crystal & system & functional & remark & QCC C_Q for Zn-67 [MHz] \\
\hline
a-InGaZnO₄ at a low density of 5.53 g/cm³ & Zn atom (bonded to 4 O; 2.45 Å from the defect) at an O vacancy holding one H (charge +1; as H on metal; the missing O was bonded to 3 Ga and 1 Zn; nearest metals Ga at 2.1 Å, Zn at 2.2 Å, Ga at 2.4 Å, Ga at 2.5 Å and Ga at 3.1 Å) & HSE06 on r2SCAN geometries & such values missed their lab check; a learned potential made the glass; the structure isn't a minimum in HSE06 & 20.4 \\